Computed values

formula, space group, case, theory, remark, result
gas-phase reaction GaMe3(NCMe) → GaMe3 + MeCN, -, NCMe: acetonitrile, a collision-limit estimate on r2SCAN-D4//PBE0-D3(BJ), not checked against measurements, log₁₀ of the upper-bound high-pressure-limit rate coefficient in s⁻¹ at 200 °C 12.4
Na₂AuSn₃, "P6₃/mmc, No. 194", r2SCAN structure, LAK + Boltzmann transport with a constant mean free path, not checked against measurements, "Δρ⊥/ρ0 (orbital, averaged over three axes, Bλ = 100 T·nm) 7.6 %; Δρ⊥/ρ0 (orbital, averaged over three axes, Bλ = 1000 T·nm) 150 %; ordinary (orbital) longitudinal magnetoresistance averaged over three axes at a field–mean-free-path product of 100 T nm 3.9 %; ordinary (orbital) longitudinal magnetoresistance averaged over three axes at a field–mean-free-path product of 1000 T nm 43 %"
Si2ON2, Cmc21, interstitial Pt, HSE, a lower state may be missing; a further charge may be stable; this method missed its lab check, highest stable charge state 2 e
IGZO, "R3m, No. 160", W substitutional on In (W_In), DD-RSH-CAM, -, "r_min(W–O), charge state q = +3 1.87 Å; tungsten displacement from the lattice site in the +3 charge state 0.10 Å; r_min(W–O), charge state q = +2 1.94 Å; tungsten displacement from the lattice site in the +2 charge state 0.05 Å; r_min(W–O), charge state q = +1 2.03 Å; tungsten displacement from the lattice site in the +1 charge state 0.01 Å"
the second intermediate in the aqueous cleavage of the Si-N bond of Si(NH2)3-NHSi(CH3)3 (a cluster model of SiCN) by HF2⁻, -, "3 further explicit waters, etchant at 1 mol/L, associative path; at this point: adduct", B3LYP-D4/C-PCM, -, Si(central)–N(leaving) bond length 1.848 Å; interatomic distance between Si and F in the new bond 1.724 Å; ∠(new ligand–central atom–leaving group) 90 °
gas-phase reaction Ru(iPr-fmd)2 → Ru(iPr-fmd) + iPr-fmd, -, "iPr-fmd: N,N'-diisopropylformamidinato", PBE0-D3(BJ), -, "d_reactant(Ru-N), leaving ligand 2.078 Å; total WMBO to the leaving ligand 0.97; Q_Bader(L), L = leaving ligand, reactant geometry -0.49 e; electronic bond dissociation energy without fragment relaxation 467 kJ/mol"
"otherwise clean Si(001)-2×1, with its top layer of Ge", -, "reaction AsH* → As* + H* (decomposition of an adsorbed fragment; the group's H moves to a surface Ge atom that is two bonds from its site) bridging the two atoms of one dimer (Ge and Ge), 2.36 nm² cell", HSE06-D3(BJ)//r2SCAN+rVV10, "its k-points omit Γ, so the gap may be too wide", "computed thin-slab band gap with surface states for the starting surface 0.99 eV; E_HOMO (slab, vs. vacuum, before reaction) -5.18 eV; E_LUMO − E_vac of the slab before reaction -4.19 eV; computed E_gap (thin slab, incl. surface states, TS) 0.71 eV; computed thin-slab band gap including surface states with the products adsorbed 1.00 eV"
reaction Ru(cymene)(chd)* → Ru(cyclo[CH2CHCHCHCHCH])(cymene)* + H* on Ru(10-15), -, "chd: 1,3-cyclohexadiene, cymene: p-cymene", RPBE//rev-vdW-DF2, this method puts whole depositions too far uphill, "reaction energy E_rxn, non-interacting separate adsorbates -0.55 eV"
the reaction OH* → H* + O* on Ir(211), -, -, harmonic transition-state theory on RPBE//rev-vdW-DF2, -, "log10 of the forward rate constant in s⁻¹ at 200 °C 3.2; log10 of the forward rate constant in s⁻¹ at 300 °C 4.9; log10 of the forward rate constant in s⁻¹ at 400 °C 6.1; log10 of the reverse rate coefficient in s⁻¹ per surface site at 300 °C, for unit coverages of the reacting species 1.7"
β-Si₃N₄(0001) with NH₂ and NH coverages of 6.0 and 6.0 nm⁻², -, "band of the antisymmetric N-H stretch of weakly hydrogen-bonded NH2 bonded to Si (one mode per cell) at the reacting site after the step N-H* + SiMe3Cl → N-SiMe3* + HCl, 1.5 nm² cell", GGA-PBEsol, such values missed their lab check in r2SCAN+rVV10; the product may have lower forms, harmonic frequency 3510 cm-1
reaction Al(CH3CH(CH2)CH3)3* → Al(CH3CH(CH2)CH3)2* + CH3CH(CH2)CH3* on Al-terminated Al3Ti(110), -, -, harmonic transition-state theory on RPBE//rev-vdW-DF2, "the reactant is unbound in this method, so this means little", log10 of the forward rate constant in s⁻¹ at 200 °C 11.9; log10 of the forward rate constant in s⁻¹ at 300 °C 12.0; log10 of the forward rate constant in s⁻¹ at 400 °C 12.1
oxidative addition reaction CoCl₂ + H₂ → CoH₂Cl₂ in the gas phase, -, -, PBE0-D3(BJ)//ωB97X-D3(BJ), "the same calculation in ωB97M-V missed its lab check on transition metals' reaction enthalpies; a species has a lower, rearranged form; a species is a high-lying doublet, not what would really form", enthalpy of reaction at 298 K 191.3 kJ/mol
gas-phase dissociative electron attachment e⁻ + BMeEt → BEt + CH3⁻, -, -, ωB97M-V//ωB97X-D3(BJ), not checked against measurements, thermodynamic threshold energy at 0 K 3.13 eV
interstitial H near the interface of amorphous HfO2 on amorphous SiO2, -, "0.7 Å into the amorphous SiO2 from interface 2, bonded to 1 O at charge +1, bonded to 1 Hf at charge -1", r²SCAN, one site in one model; its depth differs with its charge; the same calculation in HSE06 missed its lab check, defect level (+1/-1) above EV of a-HfO₂ 2.93 eV
"initially bare monoclinic ZrO2(-111), after adsorbing 6.8 HBr per nm²", -, 1.33 nm² cell, r2SCAN+rVV10, "a rebuilt layer, which a real surface needn't reach", "q_H from Bader charge analysis, averaged over added H with 1 O in the first coordination shell 0.61 e; r(H-O), average bond length for added H atoms bonded to 1 O 0.994 Å"
"surface-bound SiI₃N(CH₃)₂ on (210)-oriented TiSi (silicon termination, axial lengths b < c < a)", -, -, optB88-vdW//rev-vdW-DF2, the same calculation in rev-vdW-DF2 missed its lab check, "adsorption energy E_ads (negative = bound) -1.49 eV; formation energy with gas-phase CH₄, NH₃, SiH₄, HI and H₂ molecules as reference -2.25 eV"
wurtzite Al0.75Sc0.25N with Y on 16.7% of the cation sites, -, "(0001) film at +1% biaxial strain, one quasi-random Al28Sc12Y8N48 cell", r2SCAN+rVV10, this method missed its lab check, "ε∞,⊥ 5.26; ε∞,∥ 5.45"
gas-phase DEA pathway from AlH₂(OH) to the fragment anion OH⁻ and its neutral counterpart AlH₂, -, -, B2GP-PLYP-D3(BJ)//ωB97X-D3(BJ), not checked against measurements, thermodynamic threshold energy at 0 K 3.79 eV
amorphous HfO₂ surface bearing 6.7 OH groups per nm², -, "(cyclopentadienyl)tris(dimethylamido)hafnium adsorbed on a full inhibitor layer of 2,2,6,6-tetramethyl-3,5-heptanedione (enol) (bound by Hthd + OH* → C11H19O2* + H2O; 1.7 per nm²), 1.19 nm² cell", optB88-vdW//r2SCAN+rVV10, not checked against measurements; one patch of a glass that a learned potential made, "energy of molecular adsorption, with negative values meaning bound -1.01 eV"
alpha-gallium mononitride, -, "Y substitutional on Ga (Y_Ga), charge 0", r²SCAN, such values missed their lab check, "N 1s BE(defective) − BE(pristine), initial state only, 3-atom mean for the lower-valued of 2 kinds of site at 2.2 Å from the defect centre -0.66 eV; N 1s BE shift vs. defect-free bulk in the initial-state approximation (single atom 2.2 Å from the defect centre, higher-valued of 2 environments at this distance) -0.56 eV; N 1s initial-state CLS (binding-energy scale, perfect-crystal reference) of one atom at a distance of 3.1 Å from the defect centre 0.24 eV; initial-state N 1s core-level shift (CLS) in binding energy vs. pristine bulk, mean over 2 atoms 3.7 Å from the defect centre 0.09 eV"
reaction HfNCl₂* + H* → HfNCl* + HCl* on the Hf/N-terminated HfN(100) surface, -, -, harmonic transition-state theory on RPBE//rev-vdW-DF2, "the program warned about an electronic state; freeing the products takes more than this barrier; a much lower path may exist; only an estimate, as no saddle converged; a reactant or product has no intact minimum", "lg(kf/s⁻¹) at 200 °C, site-normalised, unit coverages -19.8; lg(kf/s⁻¹) at 300 °C, site-normalised, unit coverages -14.0; lg(kf/s⁻¹) at 400 °C, site-normalised, unit coverages -9.9"
"F loss from SiF₃* to give SiF₂* and F* on Si-terminated C49-TiSi₂(021) (a axis shortest, b axis longest)", -, -, rev-vdW-DF2, this method missed its lab check, barrier height from the adsorbed reactant to the transition state 0.72 eV
La₄Rh₃, "I-43d, No. 220", r2SCAN structure, LAK + Boltzmann transport with a constant mean free path, not checked against measurements, "Δρ⊥/ρ0 (orbital, averaged over three axes, Bλ = 100 T·nm) 2.6 %; Δρ⊥/ρ0 (orbital, averaged over three axes, Bλ = 1000 T·nm) 62 %; ordinary (orbital) longitudinal magnetoresistance averaged over three axes at a field–mean-free-path product of 100 T nm 1.4 %; ordinary (orbital) longitudinal magnetoresistance averaged over three axes at a field–mean-free-path product of 1000 T nm 14 %"
"O3 adsorbed on fluorinated rutile SnO2(110), with 4.7 terminal F and 4.7 bridging F per nm²", -, "coverage 0.78 per nm², intact", RPBE-D3//r2SCAN+rVV10, not checked against measurements; depends on the slab's thickness, adsorption energy (negative if bound) -0.14 eV